DFT results

[r²SCAN+rVV10] ruthenium monoboride (RuB) (space group No. 187), Ag_Ru defect, substitution level 1/18 (remark: doubtful): energy of substitution = 3.75 eV
[HSE06] platinum monoboride (PtB) (space group No. 164), (10-10)-oriented surface, 15.9 Å thin film: calculated band gap = 0.00 eV
[HSE12s] RhKF₆ (space group No. 148): maximum site-projected spin moment = 1.294 μ_B
[HSEsol] P₂WO₈ (space group No. 164), ultrathin sheet, 2-layer: electron affinity χ = 8.17 eV